Calculated properties

Ir3Te2Se6 (space group R-3)
functional: r2SCAN
Ir 5d PDOS per atom integrated over occupied states: 7.8
centre of gravity of the occupied Ir 5d states with respect to the Fermi energy: -3.92 eV
Te 5s PDOS per atom integrated over occupied states: 1.8
centre of gravity of the occupied Te 5s states with respect to the Fermi energy: -13.22 eV
Te 5p PDOS per atom integrated over occupied states: 3.9
centre of gravity of the occupied Te 5p states with respect to the Fermi energy: -5.36 eV

Sr₈As₅H (space group I-4)
functional: r2SCAN+rVV10
As 4s PDOS per atom integrated over occupied states: 1.8
centroid of the occupied As 4s PDOS (E_VBM = 0): -9.16 eV
As 4p PDOS per atom integrated over occupied states: 5.0
centroid of the occupied As 4p PDOS (E_VBM = 0): -1.10 eV
H 1s PDOS per atom integrated over occupied states: 1.6
centroid of the occupied H 1s PDOS (E_VBM = 0): -3.01 eV

Dy(IO₃)₃·2H₂O (space group P-1)
functional: r2SCAN+rVV10
O 2p PDOS per atom integrated over occupied states: 4.9
centroid of the occupied O 2p PDOS (E_VBM = 0): -2.37 eV

La₃Cu₂Sn₂ (space group Immm)
functional: r2SCAN
Sn 5s PDOS per atom integrated over occupied states: 1.4
centre of gravity of the occupied Sn 5s states with respect to the Fermi energy: -7.23 eV
Sn 5p PDOS per atom integrated over occupied states: 3.1
centre of gravity of the occupied Sn 5p states with respect to the Fermi energy: -1.74 eV

EuAgSb (space group P6₃/mmc)
functional: r2SCAN+rVV10
Eu 5d PDOS per atom integrated over occupied states: 1.6
Eu 4f PDOS per atom integrated over occupied states: 6.9
centre of gravity of the occupied Eu 4f states with respect to the Fermi energy: -0.33 eV
Ag 4d PDOS per atom integrated over occupied states: 9.8
centre of gravity of the occupied Ag 4d states with respect to the Fermi energy: -5.52 eV
Sb 5s PDOS per atom integrated over occupied states: 1.5

Y3Sc3IrTe2 (space group P-62m)
functional: r2SCAN
Te 5s PDOS per atom integrated over occupied states: 1.6
centre of gravity of the occupied Te 5s states with respect to the Fermi energy: -12.82 eV
Te 5p PDOS per atom integrated over occupied states: 4.5
centre of gravity of the occupied Te 5p states with respect to the Fermi energy: -4.64 eV

La₅In₄Sn (space group P4/mmm)
functional: r2SCAN
La 5d PDOS per atom integrated over occupied states: 2.2
centre of gravity of the occupied La 5d states with respect to the Fermi energy: -1.78 eV
La 4f PDOS per atom integrated over occupied states: 0.1
centre of gravity of the occupied La 4f states with respect to the Fermi energy: -1.01 eV
In 5s PDOS per atom integrated over occupied states: 1.2
centre of gravity of the occupied In 5s states with respect to the Fermi energy: -5.35 eV

Y2VIr4Ge3 (space group P-4m2)
functional: r2SCAN
Y 4d PDOS per atom integrated over occupied states: 2.0
centre of gravity of the occupied Y 4d states with respect to the Fermi energy: -2.73 eV
V 3d PDOS per atom integrated over occupied states: 3.8
centre of gravity of the occupied V 3d states with respect to the Fermi energy: -2.21 eV
Ir 5d PDOS per atom integrated over occupied states: 8.1
centre of gravity of the occupied Ir 5d states with respect to the Fermi energy: -3.20 eV